Within strained cells' levels (r2SCAN, without spin-orbit coupling), Zn3V2O8 (space group Cmce) is found to have a CBM deformation potential E_def of 1.0 eV.

ordered GeTe0.5Se0.5 (space group R3m) (temperature: 900, bands: hse06, carriers: electrons, doping: 19) was studied in strained cells' levels (r2SCAN, without spin-orbit coupling), where its CBM deformation potential E_def equals 3.0 eV.

Within strained cells' levels (r2SCAN, without spin-orbit coupling), ordered CuGaTe1.5S0.5 (space group C2) is found to have a CBM deformation potential E_def of 6.4 eV.

chalcopyrite copper aluminium ditelluride was studied in strained cells' levels (r2SCAN, without spin-orbit coupling), where its CBM deformation potential E_def equals 3.4 eV.

zinc gallium oxide spinel was studied in strained cells' levels (r2SCAN, without spin-orbit coupling), where its CBM deformation potential E_def equals 7.8 eV.

CuGaSnSe4 (space group I-4) was studied in strained cells' levels (r2SCAN, without spin-orbit coupling), where its CBM deformation potential E_def equals 2.1 eV.

monoclinic Cu2SiS3 (space group Cc) was studied in strained cells' levels (r2SCAN, without spin-orbit coupling), where its CBM deformation potential E_def equals 7.2 eV.

Zn2SiTe4 (space group I-42m) was studied in strained cells' levels (r2SCAN, without spin-orbit coupling), where its CBM deformation potential E_def equals 0.9 eV.